1. inward diffusion of F at the N-terminated ε-TaN(10-11) surface, the most weakly bound atom of an adsorbed layer of 4.8 F atoms/nm² (4 per cell), with the others left on the surface, from its most stable site up to 2.15 Å deep to that 2.15 to 4.3 Å deep: BEEF-vdW on rescaled rev-vdW-DF2 geometries (remark: not checked against measurements; metastable, as a structure with a displaced host atom lies lower; the saddle leads to a state with a displaced host atom; not the effective barrier, as the route passes a lower minimum that would trap the atom) energy of the saddle point relative to the starting site (without zero-point energy) 0.57 eV
2. inward diffusion of H at the Si-terminated Mo3Si(110) surface, 1.5 H atoms/nm², from its most stable site up to 2.15 Å deep to that 2.15 to 4.3 Å deep: r²SCAN+rVV10 on rescaled rev-vdW-DF2 geometries (remark: not checked against measurements; not the effective barrier, as the route passes a lower minimum that would trap the atom) energy of the saddle point relative to the starting site (without zero-point energy) 0.64 eV
3. C diffusion away from the bulk at the Al-terminated NiAl(100) surface, 1.5 C/nm², most stable site at 2.15–4.3 Å depth → most stable site at depth ≤ 2.15 Å: RPBE on rescaled rev-vdW-DF2 geometries (remark: not checked against measurements; not the effective barrier, as the route passes a lower minimum that would trap the atom) energy of the saddle point relative to the starting site (without zero-point energy) 0.07 eV
4. inward migration of oxygen at the aluminum-terminated θ-CuAl<sub>2</sub>(001) surface, initial state: most stable subsurface site down to 2.15 Å, final state: most stable site 2.15–5 Å deep, moving atom: the most weakly adsorbed of 4 O per cell (5.5 nm⁻²), others remain adsorbed: RPBE on rescaled rev-vdW-DF2 geometries (remark: not checked against measurements; not the effective barrier, as the route passes a lower minimum that would trap the atom) energy of the saddle point relative to the starting site (without zero-point energy) 1.45 eV
5. S diffusion away from the bulk at the Si-terminated CoSi<sub>2</sub>(111) surface, 2.0 at./nm² of S, subsurface-to-surface migration between the most stable sites, starting depth up to 2.58 Å: r²SCAN+rVV10 on rescaled rev-vdW-DF2 geometries (remark: not checked against measurements; the thin clean slab is slightly more stable with its upper planes slid; metastable, as a structure with a displaced host atom lies over 1 eV lower; a lower route may have been missed; the saddle leads to a state with a displaced host atom; not the effective barrier, as the route passes a lower minimum that would trap the atom) energy of the saddle point relative to the starting site (without zero-point energy) 0.16 eV
6. S diffusion toward the bulk at the tetragonal MoSi<sub>2</sub>(112) surface with Si termination, S areal density 1.2 nm⁻², from the energetically preferred site in the top 2.15 Å to that 2.15–4.3 Å below the surface: BEEF-vdW on rescaled rev-vdW-DF2 geometries (remark: not checked against measurements; metastable, as a structure with a displaced host atom lies over 1 eV lower; the saddle leads to a state with a displaced host atom; not the effective barrier, as the route passes a lower minimum that would trap the atom) energy of the saddle point relative to the starting site (without zero-point energy) 2.34 eV
7. O diffusion away from the bulk at the Al-terminated Al<sub>3</sub>Ta(110) surface, 4.3 at./nm² of adsorbed O (3 per simulation cell), weakest-bound atom migrating from the deeper (2.15–5 Å) to the shallower (≤ 2.15 Å) subsurface region, most stable site in each, others as surface spectators: RPBE on rescaled rev-vdW-DF2 geometries (remark: not checked against measurements; not the effective barrier, as the route passes a lower minimum that would trap the atom) energy of the saddle point relative to the starting site (without zero-point energy) 0.39 eV
8. P out-diffusion at the Si/Ti-terminated C54-TiSi<sub>2</sub>(131) surface, axes a < b < c, 1.4 P atoms/nm², from its most stable site 2.15 to 4.3 Å deep to that up to 2.15 Å deep: r²SCAN+rVV10 on rescaled rev-vdW-DF2 geometries (remark: not checked against measurements; metastable, as a structure with a displaced host atom lies over 1 eV lower; the saddle leads to a state with a displaced host atom; not the effective barrier, as the route passes a lower minimum that would trap the atom) energy of the saddle point relative to the starting site (without zero-point energy) -0.02 eV
9. O diffusion away from the bulk at the Si-terminated NbSi<sub>2</sub>(10-12) surface, 1.0 O/nm², most stable site at 2.15–4.3 Å depth → most stable site at depth ≤ 2.15 Å: rev-vdW-DF2 (remark: not checked against measurements; a lower route may have been missed; not the effective barrier, as the route passes a lower minimum that would trap the atom) energy of the saddle point relative to the starting site (without zero-point energy) 0.65 eV